Calculations on Ba$_{3}$ZrTi$_{2}$O$_{9}$ (Amm2, No. 38) (-1% biaxial strain in the (001) plane) with PBEsol yield a conduction-band effective mass of 0.61 m_0.
With PBEsol+D3(BJ), we obtain for B3 silver monobromide (+0.5% biaxial strain in the (001) plane) a conduction-band effective mass of 0.16 m_0. As measured, unstrained AgBr (Fm-3m) has an electron mass of 0.29 m_e.
With PBEsol, we obtain for ScGaN$_{2}$O$_{8}$ (P-4, No. 81) a conduction-band effective mass of 2.54 m_0.
Calculations on bismuth orthoniobate (P-4m2, No. 115) with vdW-DF-C09 (remark: doubtful) yield a conduction-band effective mass of 0.66 m_0.
With PBEsol, we obtain for GeSSe (Pc) a conduction-band effective mass of 0.63 m_0.
With r2SCAN, we obtain for HfWO$_{5}$ (Pmn2$_{1}$, No. 31) a conduction-band effective mass of 0.77 m_0.
With PBE, we obtain for ordered Hf$_{0.75}$Ti$_{0.25}$S$_{2}$ (I-42m, No. 121) (remark: doubtful) a conduction-band effective mass of 4.63 m_0.
Calculations on a 2D form of ordered W$_{0.5}$Mo$_{0.5}$Se$_{2}$ (+1.6% biaxial strain in its plane) with PBE yield a conduction-band effective mass of 0.40 m_0.
With PBEsol, we obtain for ordered Ga$_{0.75}$Al$_{0.25}$N (P3m1, No. 156) a conduction-band effective mass of 0.22 m_0.
With PBEsol, we obtain for Li$_{2}$SbNbO$_{6}$ (P4/mmm, No. 123) a conduction-band effective mass of 0.27 m_0.
With GLLB-SC, we obtain for InGa4YN6 (P3m1) a conduction-band effective mass of 0.18 m_0.
With PBE+D3(BJ), we obtain for W$_{2}$Mo$_{2}$S$_{7}$Se (Pm, No. 6) (remark: doubtful) a conduction-band effective mass of 0.72 m_0.
With revPBE, we obtain for Cu$_{2}$InGaO$_{4}$ (P-3m1, No. 164) (remark: doubtful: the gap is so narrow that the bands may be inverted) a conduction-band effective mass of 0.44 m_0.
With PBEsol, we obtain for In$_{3}$Al$_{2}$GaP$_{3}$As$_{3}$ (Cm, No. 8) (-3% uniaxial strain along [001], other dimensions held) a conduction-band effective mass of 0.09 m_0.
With r2SCAN+rVV10, we obtain for ordered Sr$_{0.5}$Ca$_{0.5}$Br$_{2}$ (P4/nmm, No. 129) a conduction-band effective mass of 0.37 m_0.
Calculations on Ba$_{3}$SnTi$_{2}$O$_{9}$ (P4/mmm, No. 123) with mBJ yield a conduction-band effective mass of 0.90 m_0.